When cesium silver zirconium telluride (Cs2Ag2ZrTe4) in No. 21 is calculated with r2SCAN+rVV10, the calculated minimum vertical gap between the valence and conduction bands is 1.89 eV. When cesium sodium bismuth oxide (Cs2NaBiO3) in No. 160 is calculated with HSEsol, the calculated minimum vertical gap between the valence and conduction bands is 3.69 eV, the volumetric mass density is 4.64 g/cm3 and the energy relative to competing phases is 83 meV atom⁻¹.